RbN4Cl (P-4m2) | r²SCAN+rVV10 | calculated density: 1.78 g cm⁻³ | energy relative to competing phases: 60 meV per atom | cohesive energy: 4.29 eV atom⁻¹
SrHI (P4/nmm) | DD-r²SCANH with spin-orbit coupling | calculated Eg: 4.95 eV